Simulation summary

Crystal  System  Functional  Remark  C_Q(¹⁷O) [MHz]  Asymmetry parameter η of the electric field gradient tensor
amorphous InGaZnO4 of low density (5.53 g/cm³)  O atom (bonded to 2 In and 2 Zn; 3.81 Å from the defect) at an O vacancy (charge +2; the missing O was bonded to 2 Ga and 1 Zn; nearest metals Ga at 1.8 Å, Zn at 2.0 Å, Ga at 2.1 Å, Ga at 3.3 Å and Ga at 3.7 Å)  r²SCAN  such values missed their lab check; a learned potential made the glass  -1.74  0.86